Computed values

| compound | symmetry | case | theory | remark | WF [eV] |
|---|---|---|---|---|---|
| Nb4B2SnAs | P-6m2 | (11-20) surface, 6.6 Å film | SOGGA | - | 4.02 |
| EuAu2Ge2 | I4/mmm, no. 139 | (100)-oriented surface, t_film = 4.4 Å | DFT (PBEsol) | - | 4.21 |
| IrAuSn4 | P4/mmm | (101) surface, 11.3 Å film | HISS | - | 4.38 |
| SrAg4Ge2 | Cmmm, no. 65 | (100)-oriented surface, t_film = 11.0 Å | DFT (PBEsol) | - | 4.04 |
| Y2AgSe | Cmcm | (001) surface, 6.2 Å film | r2SCAN meta-GGA | - | 3.00 |
| SrFe2ZrO6 | Pmn21, no. 31 | (110)-oriented surface, t_film = 8.8 Å | DFT (PBEsol) | not the ground state | 3.71 |
| Ti3TaCoAl5 | P4mm, no. 99 | (110)-oriented surface, t_film = 5.9 Å | r²SCAN+rVV10 | doubtful: the cells may be in different spin or electronic states, so their differences needn't come from the stated change | 4.26 |
| CoPt5 | Cmmm, no. 65 | (100)-oriented surface, t_film = 7.7 Å | HSE03 | doubtful: the cells may be in different spin or electronic states, so their differences needn't come from the stated change | 5.33 |
| Rh3GeBi2 | Cmc21 | (100) surface, 5.8 Å film | HISS | - | 4.42 |
| WCr5 | C2/m | (110) surface, 11.0 Å film | r2SCAN meta-GGA | - | 4.15 |
| TiPo | P63/mmc, no. 194 | (10-10)-oriented surface, t_film = 6.5 Å | N12 | - | 3.57 |
| MnHfSb2 | P-3m1, no. 164 | (10-10)-oriented surface, t_film = 10.3 Å | DFT (PBEsol) | - | 4.71 |